First-principles data

Ir-Pd compound Ir2Pd [I4/mmm, no. 139], -1% uniaxial strain parallel to [001] by DFT (PBE) -> a-axis lattice constant 2.764 Å, length of lattice vector c 11.57 Å, volumetric mass density 18.44 g cm⁻³, average nearest-neighbour interatomic distance 2.692 Å, shortest bond length from Ir to its first coordination sphere 2.656 Å, maximum distance from Ir to its first-shell neighbors 2.792 Å
titanium tungsten germanide (TiWGe) [P-62m, no. 189] by DFT (PBE) -> N(E) within ~0.2 eV of EF 0.876 states/eV per atom